OH-terminated α-cristobalite SiO2(101) bearing 4.9 single Si–OH groups per square nanometer, Si atom (in C2H7O3Si; bonded to 3 O, and to O of the surface) of the adsorbed product of the step O-Si(nPr)(OMe)2* + H2O → O-Si(OH)(OMe)2* + C3H8 (earlier: Si(nPr)(OMe)3 binds at O-H and loses OMe as MeOH), areal coverage of 0.61 per square nanometer | PBEsol ΔSCF on r2SCAN+rVV10 geometries (remark: not checked against measurements; the product may have lower forms) | core-level Si 2p3/2 binding-energy shift (relative to Si bonded to 3 O and C in gaseous Si(nPr)(OMe)3) 1.12 eV